| formula | symmetry | case | method | remark | substitution energy [eV] |
|---|---|---|---|---|---|
| tetragonal LaC2 | I4/mmm | point defect B_C, 1 in 16 | DFT-r2SCAN | - | 0.85 |
| Ga4AlP2As3 | Cm | point defect Se_As (site 2 of 3), 1 in 9 | PBEsol+D3 | doubtful: it includes the strain energy of another functional's geometry | 0.33 |
| Pd2Si | I4/mmm | point defect Pt_Pd, under +1.5% of biaxial strain in the (001) plane, 1 in 16 | DFT-PBEsol | - | -0.21 |
| SiC | I-4m2 | point defect Al_Si, under +0.5% of biaxial strain in the (001) plane, 1 in 16 | optB88-vdW | doubtful: it includes the strain energy of another functional's geometry | 1.37 |
| SnSi7 | P-43m | point defect Ga_Si (next to 4 Si), 1 in 28 | revTPSS | doubtful: it includes the strain energy of another functional's geometry | 0.36 |
| PbCdSe2 | R-3m | point defect In_Pb, 1 in 7 | DFT-PBEsol | doubtful | 0.34 |
| InGaPSb | Pm | point defect Cd_In (site 1 of 2), 1 in 8 | PET-OMat-S+D3(BJ) (machine-learned potential) | - | 0.25 |
| Sn2S3Se | P3m1 | vanadium on the Sn site (site 4 of 4), 1 in 12 | SevenNet-0+D3(BJ) (machine-learned potential) | - | -1.04 |
| InGa2N3 | Cm | point defect Cd_In (site 1 of 2), 1 in 4 | DFT-PBEsol | - | 2.05 |
| W3MoSe8 | Pmm2 | point defect S_Se (site 3 of 4), 1 in 16 | DFT-PBE | doubtful: it includes the strain energy of another functional's geometry | -0.49 |
| W4Ge3Si5 | Amm2 | As substituting for Ge (site 2 of 3), 1 in 6 | DFT-PBEsol | - | 0.41 |
| VInB2O6 | R-3 | point defect Ti_V, 1 in 4 | DFT-PBE | - | -1.56 |
| Sr2PH | P3m1 | Ca substituting for Sr (6-fold site), 1 in 18 | DFT-PBE | - | 0.17 |
| PbSi5Ge6 | P3m1 | point defect Sb_Ge (site 2 of 6), 1 in 18 | PET-OMat-S (machine-learned potential) | - | 0.69 |
| SnPt2Se6 | P-3m1 | point defect Cl_Se (site 1 of 3), 1 in 24 | PET-OMat-S (machine-learned potential) | doubtful: it includes the strain energy of another functional's geometry | 0.28 |
| Mo3CrN4 | P-3m1 | point defect Al_Cr, 1 in 4 | SevenNet-l3i5 (machine-learned potential) | - | -0.88 |
| 4H-ZnS | - | point defect Au_Zn (site 1 of 2), 1 in 16 | DFT-PBE | - | 2.64 |
| WNbSe2Te2 | P3m1 | point defect Ta_Nb, 1 in 4 | PET-OMAD-S (machine-learned potential) | doubtful: it includes the strain energy of another functional's geometry | 0.23 |
| C15 HfFe2 | - | point defect Mo_Fe, 1 in 16 | SevenNet-l3i5 (machine-learned potential) | - | 0.56 |
| β-HGaO2 | Pmn21 | Sn substituting for Ga, 1 in 8 | rSCAN | doubtful: it includes the strain energy of another functional's geometry | 3.11 |
| TaMoCo6 | P4/mmm | Sc substituting for Ta, 1 in 4 | DFT-PBEsol | - | 0.34 |
| HfTi2N3 | P-3m1 | point defect C_N (next to 6 Ti), 1 in 12 | PET-MAD-S 1.6 (machine-learned potential) | - | 1.37 |
| TlAlF4 | I4/mcm | point defect Zn_Al, 1 in 4 | DFT (LDA) | doubtful: it includes the strain energy of another functional's geometry | 7.28 |
| Ti3V2Ge3 | P6_3/mcm | point defect W_V, 1 in 8 | PET-OMat-S (machine-learned potential) | - | 0.79 |
| TiO2 | P6_222 | point defect Al_Ti, 1 in 9 | DFT-PBEsol | - | 3.28 |
| Hf3Ru2 | P-3 | Co substituting for Ru (8-fold site), 1 in 12 | PET-OMat-S (machine-learned potential) | - | -0.43 |
| BN | Cmc2_1 | point defect Si_N, under +1% of biaxial strain in the (11-20) plane, 1 in 16 | PET-OMat-S (machine-learned potential) | - | 10.52 |
| PbSi2C3 | Imm2 | point defect P_Si, 1 in 10 | DFT-r2SCAN | doubtful: it includes the strain energy of another functional's geometry | 1.52 |
| Zn2C | Pnnm | point defect Pt_Zn, 1 in 16 | AM05 | doubtful: it includes the strain energy of another functional's geometry | 0.30 |
| KCaCO3F | P-6m2 | point defect Ba_K, 1 in 4 | PBE+D3 | doubtful: it includes the strain energy of another functional's geometry | 1.00 |
| NbWS3Te | P3m1 | point defect Ga_Nb, 1 in 4 | PBE+D3(BJ) | - | 2.10 |
| LaNiBN | P4/nmm | point defect Fe_Ni, 1 in 8 | DFT-r2SCAN | doubtful: it includes the strain energy of another functional's geometry | 0.61 |